Computed values

We ran transition-state theory on optB88-vdW//r2SCAN+rVV10 on MoCl5 adsorbed on a full inhibitor layer of bis(dimethylamino)dimethylsilane (bound by SiMe2(NMe2)2 + H* → SiC4H12N* + C2H7N; 0.7 per nm²) on methylated a-SiO2 slab modeling SiOCH, bearing 2.8 Si-CH3 groups and 1.4 OH groups per nm² (A = 1.45 nm² per cell) (remark: not checked against measurements; one patch of a glass that a learned potential made; the adsorbed precursor is ionized, so this holds only at about one per cell; the slab may have a lower form; with estimated vibrations) and found that its Arrhenius activation energy of molecular desorption at 400 °C is 0.89 eV, its log10 of the first-order rate constant for molecular desorption in s⁻¹ at 250 °C is 8.0, its log10 of the first-order rate constant for molecular desorption in s⁻¹ at 400 °C is 9.9 and its log10 of the first-order rate constant for molecular desorption in s⁻¹ at 550 °C is 11.1.

We ran r2SCAN meta-GGA on ScAgGe (space group P-62m) (r2SCAN structure) and found that its vF (Fermi-surface average) is 3.26 ×10⁵ m/s.

When the reaction Ti(NH2)F2* + H* → Ti(NH2)F* + HF* on N/Ti-terminated TiN(100) is calculated with rev-vdW-DF2 (remark: freeing the products takes more than this barrier; a reactant or product has no intact minimum), the d(Ti–F) at the transition state for the bond being cleaved is 3.18 Å, the F-H bond length in the transition state (forming bond) is 1.07 Å, the ν_imag of the transition state (magnitude, slab frozen) is 36 cm⁻¹, the net adsorbate charge at the transition state from Bader analysis is -0.15 e and the ZPVE correction to the forward barrier height is 0.04 eV.

We ran r2SCAN+rVV10 on a free-standing brookite TiO2(100) slab with 6 cation layers (hkl for a 9.2 × 5.4 × 5.1 Å cell, ε_biax = +2%, bare) (remark: not checked against measurements) and found that its surface formation energy (mean of both faces, relative to the equally strained crystal) is 1.2 J m⁻² and its absolute electrostatic potential energy difference between the vacuum regions on either side of the slab is 0.00 eV.